formula & system & theory & remark & minimum Ti–Ti separation across the vacancy [Å] \\
\hline
an N vacancy in a stack of monoclinic ZrO2(010) between TiN(001) electrodes & 4.2 Å inside the electrode from interface 1, at a site bonded to 6 Ti, 9.2×10¹³ per cm² & DFT (r2SCAN) & one site in one model & 3.03 \\
N vacancy in a stack of monoclinic HfO2(001) sandwiched between TiN(111) electrodes & electrode site coordinated to 6 Ti, 1.1 Å in from interface 1, density per area 6.3×10¹³ cm⁻² & DFT (r2SCAN) & one site in one model & 2.93 \\
an N vacancy in a stack of amorphous Ta2O5 between TiN(001) electrodes with 5.2 more O per nm² & in the electrode's outer plane at interface 1, at a site bonded to 5 Ti, 8.6×10¹³ per cm² & DFT (r2SCAN) & one site in one model & 3.15 \\